First-principles data

According to optB88-vdW//r2SCAN+rVV10, the reaction O-H* + GeH4 → O-GeH3* + H2 on amorphous Al₂O₃ surface bearing 7.2 OH groups per nm² (lateral cell area: 1.11 nm²) (remark: r2SCAN+rVV10 missed its lab check on barriers; a higher saddle may lie on the way; a lower path may exist; includes a surface proton's move; one patch of a glass that a learned potential made; other bonds change too; the slab has a lower form) has an E_a from the adsorbed state of 1.69 eV.
According to rev-vdW-DF2//r2SCAN+rVV10, the reaction H* + H* → H2(g) (recombinative desorption) at neighbouring atoms of two dimers in one row (Ge-H and Ge-H) on otherwise clean Ge(001)-2×1 with one Sb atom at the other end of the first atom's dimer (2.56 nm² slab cell) (remark: r2SCAN+rVV10 missed its lab check on barriers) has an activation energy barrier (E_a) of 1.33 eV and an E_b,rev referenced to the adsorbed products of 0.50 eV.
At the r2SCAN+rVV10 level, the reaction OH* + EtOH → OEt* + H2O (EtOH = ethanol) on amorphous TiO2 with 4.1 OH per nm² (1.46 nm² cell) (remark: this method missed its lab check on barriers; a lower path may exist; one patch of a glass that a learned potential made; the saddle may be that of another motion) shows an E_a from the adsorbed state of 0.64 eV and an apparent barrier (transition state vs. separated reactants) of -0.60 eV.
According to rev-vdW-DF2//r2SCAN+rVV10, the ligand transfer F* + SiCl4 → Cl* + SiFCl3, which hands Cl to a top In atom (originally bonded to 6 F) on InF3(01-12) (1.17 nm² cell) (remark: r2SCAN+rVV10 missed its lab check on barriers) has an intrinsic activation energy (relative to the adsorbed reactant) of 0.34 eV, an energy of the transition state relative to the isolated reactants of 0.00 eV, a reverse barrier height referenced to the adsorbed products of 0.91 eV and a max_(i<j) (E_j − E_i) along the reaction path, including desorption of 0.34 eV.
At the RPBE//r2SCAN+rVV10 level, the etch step (*Si)GeF3 + *Si-F → *Si + *Si + GeF4(g) (GeF4 leaving, with a neighbour's F; once the site has reacted with 2 F2) on F-terminated Si₀.₅Ge₀.₅(100)-(2×1) surface with one F per dimer atom (starting geometry around one Ge atom: Ge-F bonds of 1.70, 1.74 and 1.75 Å, Ge-Si bond of 2.38 Å, in a cell of 1.22 nm²) (remark: r2SCAN+rVV10 missed its lab check on barriers; a higher saddle may lie on the way; a lower path may exist; one random arrangement of the alloy; other bonds change too; the saddle covers only a later part of the step) shows a forward activation energy of 1.99 eV and a max_(i<j) (E_j − E_i) along the reaction path, including desorption of 1.99 eV.
At the HSE06-D3(BJ)//r2SCAN+rVV10 level, the ligand transfer F* + Al(CH3)3 → CH3* + AlF(CH3)2, which hands CH3 to a top Sr atom (originally bonded to 7 F) on SrF₂(111) slab (lateral cell area of 1.29 nm²) (remark: r2SCAN+rVV10 missed its lab check on barriers; no saddle was found; the ligand ends on another atom) shows an intrinsic activation energy (relative to the adsorbed reactant) of 2.89 eV.
At the RPBE//r2SCAN+rVV10 level, the etch step H2O2(g) → H2O (near the surface, with no covalent bond to it) + O (on the site's own Si and its neighbour Si), with the surface's Si-Si (the named bond) parted (the first reaction of H2O2 near the Si-Si dimer bond of (*Si)2(*SiH)Si(OH)) on Si(100)-(2×1):H with one H on each dimer atom (lateral cell area of 1.18 nm²) (remark: r2SCAN+rVV10 missed its lab check on barriers; another bond may react more easily) shows an intrinsic activation energy (relative to the adsorbed reactant) of 0.69 eV, an energy of the transition state relative to the isolated reactants of 0.69 eV and an E_b,rev of 5.49 eV.
At the ωB97M-V//r2SCAN+rVV10 with a CCSD(T) cluster correction level, the reaction O-SiH3* + H2O + H2O → O-SiH2(OH)* + H2 + H2O (co-reactant's ligand exchange; following O-H* + SiH3(NiPr2) → O-SiH3* + HNiPr2; the grafted Si is bonded to one O of the surface) on OH-terminated α-cristobalite SiO₂(101), 4.9 single SiOH/nm² (1.63 nm² slab cell) (remark: r2SCAN+rVV10 missed its lab check on barriers; a higher saddle may lie on the way) shows an activation barrier from the adsorbed state of 1.55 eV, an apparent activation energy (TS relative to the separated reactants) of 0.27 eV and an E_b,rev referenced to the adsorbed products of 1.99 eV.
At the r2SCAN+rVV10 level, the reaction O-H* + Mo(NMe2)4 → O-Mo(NMe2)3* + HNMe2 (Mo(NMe2)4 = tetrakis(dimethylamido)molybdenum) on model of the native oxide film on cobalt, wurtzite CoO(0001) with bridging OH at a surface density of 5.7 nm⁻² (lateral cell area: 1.40 nm²) (remark: this method missed its lab check on barriers; a spin crossing wasn't calculated; an electron probably moves on adsorption; includes a rearrangement of the surface) shows an E_a from the adsorbed state of 0.33 eV.
According to rev-vdW-DF2//r2SCAN+rVV10, the reaction OH* + BuSH → SBu* + H2O (BuSH = butanethiol) on amorphous HfO2 with 6.7 OH per nm² (1.19 nm² cell) (remark: r2SCAN+rVV10 missed its lab check on barriers; a lower path may exist; one patch of a glass that a learned potential made) has an E_a from the adsorbed state of 0.47 eV and an apparent barrier (transition state vs. separated reactants) of -0.48 eV.
According to HSE06-D3(BJ)//r2SCAN+rVV10, the reaction NH3(g) → NH2* + H* (dissociative adsorption; NH2 goes to the Al atom and H to the N atom) at two bonded surface atoms (bare Al and bare N) on unpassivated clean GaN(101̄0) surface (1.32 nm² slab cell) (remark: r2SCAN+rVV10 missed its lab check on barriers) has an activation barrier from the adsorbed state of 0.80 eV and an apparent activation energy (TS relative to the separated reactants) of -1.19 eV.
At the rev-vdW-DF2 on r2SCAN+rVV10 geometries level, the reaction Si-C + H2O → Si-OH + H-C of one molecule with one Si-C bond in amorphous hydrogenated silicon carbonitride (a-SiCN:H) containing 21 at.% hydrogen (Si₄₆N₃₂C₂₆H₂₈ model) (one bond chosen as representative, 1.9 Å long, coordination 2 N + 2 C at the attacked Si and 2 H + 2 Si at the leaving C, angles to the bond at that C 107°, 110°, 112°) (remark: barely checked against measurements; the glass is a bond-switching model; other bonds change too; this glass's gap and easiest reactions may be those of defects; probably about 0.2 eV too low, to judge by coupled cluster on molecules; includes the molecule's move from another atom, where it may react more easily) shows an activation energy relative to the molecule's lowest-energy state next to the bond of 1.56 eV.
According to rev-vdW-DF2//r2SCAN+rVV10, the etch step (*N)2(*NH)GeF + HF(g) → (*N)2GeF2···*NH2 (HF adding across the Ge-N back bond (to *NH); Ge in place of the reacting Si atom) on β-Si₃N₄(0001) surface with 6.0 NH₂ groups and 6.0 NH groups per nm² (periodic slab with a lateral area of 1.50 nm²) (remark: r2SCAN+rVV10 missed its lab check on barriers; a higher saddle may lie on the way) has an energy barrier from the adsorbed reactants to the transition state of 1.00 eV, an E(TS) − E(separated reactants) of 0.28 eV and an E_a (reverse) of 0.38 eV.
At the rev-vdW-DF2//r2SCAN+rVV10 level, the reaction SiH4(g) → SiH3* + H* (dissociative adsorption; SiH3 goes to the As atom and H to the Ga atom) at two top atoms that surface each other across a trough (bare Ga and bare As) on unpassivated clean GaAs(110) surface (1.35 nm² slab cell) (remark: r2SCAN+rVV10 missed its lab check on barriers) shows an activation barrier from the adsorbed state of 0.63 eV, an apparent activation energy (TS relative to the separated reactants) of 0.35 eV, an energy barrier of the reverse step of 0.49 eV and an overall energy barrier (largest rise from any state to a later one) of 0.63 eV.
According to RPBE//r2SCAN+rVV10, the reaction Si-H* + MoO2Cl2 → Si-MoO2Cl* + HCl (ligand exchange on a hydrogen-ended surface) on 4H-SiC(0001), with one H on each top Si atom (0.98 nm² cell) (remark: not checked against measurements; a spin crossing wasn't calculated; on the hexagonally stacked one of this polytype's two terraces; the saddle covers only part of the step) has an activation barrier from the adsorbed state of 1.75 eV and an apparent activation energy (TS relative to the separated reactants) of 1.89 eV.
According to RPBE//r2SCAN+rVV10, the reaction Ga(CH3)3(g) + H* → Ga(CH3)2* + CH4(g) (exchange with a surface group; the molecule's C atom bonds to the surface group's H atom, and the rest of the molecule stays on the surface) at a surface P atom on H-covered, 2×2-reconstructed GaP(001) surface (1.18 nm² periodic cell with one H atom on every dimer) (remark: not checked against measurements) has an activation barrier from the adsorbed state of 1.03 eV, an apparent activation energy (TS relative to the separated reactants) of 1.13 eV, an E_b,rev referenced to the adsorbed products of 1.38 eV and a ΔE‡_overall, largest rise from any state to a subsequent one, desorption step included of 1.13 eV.
At the RPBE//r2SCAN+rVV10 level, the reaction C4H10N* → C4H9N + H* at a full inhibitor layer of butylamine (bound by BuNH2 → C4H10N* + ½ H2; 6.1 per nm²) on pristine Cu(111) (lateral cell area: 1.48 nm²) (remark: r2SCAN+rVV10 missed its lab check on layers' densities and losses) shows a kinetic barrier of 1.36 eV, a reaction energy excluding product desorption of 0.64 eV, an E_rxn, separated final state of -0.55 eV and a desorption energy of the gaseous by-product of -1.20 eV.
According to rev-vdW-DF2 on r2SCAN+rVV10 geometries, the reaction Si-N + CH3OH → Si-OCH3 + H-N of one molecule with one Si-N bond in a-SiN:H with 20 at.% H (Si₄₄N₆₂H₂₆ model) (at a typical 1.76 Å bond making Si–N–Si angles of 120° and 122°, target Si bonded to 4 N, leaving N to 3 Si) (remark: barely checked against measurements; the glass is a bond-switching model; other bonds change too; probably about 0.2 eV too low, to judge by coupled cluster on molecules; the highest of 2 saddles; the attacked bond doesn't fully break; a higher saddle may lie on the way) has an activation energy relative to the molecule's lowest-energy state next to the bond of 2.64 eV.
According to optB88-vdW//r2SCAN+rVV10, the reaction Ru(PhEt)(Et-chd) → Ru(PhEt)* + Et-chd* (Ru(PhEt)(Et-chd) = (1-ethyl-1,4-cyclohexadiene)(ethylbenzene)ruthenium) at a full inhibitor layer of acetic acid (bound by AcOH → C2H3O2* + ½ H2; 5.6 per nm²) on clean TiN(100) (lateral cell area: 1.78 nm²) (remark: not checked against measurements; a structure isn't fully relaxed; from a constrained structure, not a true saddle; its electronic state is in doubt) has an E_a from the adsorbed state of 4.80 eV.
At the rev-vdW-DF2//r2SCAN+rVV10 level, the reaction NMe2* → MeN=CH2* + H* (ligand's decomposition on a metal; following HNMe2 → NMe2* + H) on pristine Mo(110) surface (1.12 nm² slab cell) shows an activation energy barrier (E_a) of 0.59 eV and an energy barrier of the reverse step of 1.00 eV.
According to r2SCAN on r2SCAN+rVV10 geometries, the reaction Si-O + H2O → Si-OH + H-O of one molecule with one Si-O bond in Y₂Si₂O₇ glass (mean value for 2 representative bonds) (remark: barely checked against measurements; a learned potential made the glass; probably about 0.2 eV too low, to judge by coupled cluster on molecules; the search is unsure in glasses with a metal; many such bonds gave no path; the molecule may have easier ways to react; includes the molecule's move from another atom, where it may react more easily; at some sites a higher saddle may lie on the way) has an activation energy relative to the molecule's lowest-energy state next to the bond of 1.07 eV.
According to RPBE//r2SCAN+rVV10, the reaction PH3(g) → PH2* + H* (dissociative adsorption; PH2 goes to the Al atom and H to the As atom) at two bonded surface atoms (bare Al and bare As) on unpassivated clean AlAs(110) surface (1.36 nm² slab cell) (remark: r2SCAN+rVV10 missed its lab check on barriers) has an activation barrier from the adsorbed state of 1.33 eV, an apparent activation energy (TS relative to the separated reactants) of 0.89 eV and an energy barrier of the reverse step of 1.02 eV.
According to rev-vdW-DF2//r2SCAN+rVV10, the reaction O-H* + AlEt3 → O-AlEt2* + C2H6 (first ligand exchange) on hydroxylated m-ZrO₂(001) (7.5 bridging OH nm⁻²) (1.07 nm² slab cell) (remark: r2SCAN+rVV10 missed its lab check on barriers) has an activation barrier from the adsorbed state of 0.22 eV, an apparent activation energy (TS relative to the separated reactants) of -1.32 eV, an E_b,rev referenced to the adsorbed products of 1.22 eV and a ΔE‡_overall, largest rise from any state to a subsequent one, desorption step included of 0.28 eV.
At the PBE0-D3(BJ) on r2SCAN+rVV10 geometries level, the reaction Ga-O + H2O → Ga-OH + H-O of one molecule with one Ga-O bond in Ga₂O₃ glass (attack on Ga bonded to 4 O, cleaving one 1.79 Å bond to O that bridges 2 Ga at 103°, site chosen for low product energy) (remark: barely checked against measurements; a learned potential made the glass; other bonds change too; probably about 0.2 eV too low, to judge by coupled cluster on molecules; the search is unsure in glasses with a metal; includes the molecule's move from another atom, where it may react more easily; the attacked bond doesn't fully break) shows an activation energy relative to the molecule's lowest-energy state next to the bond of 0.69 eV.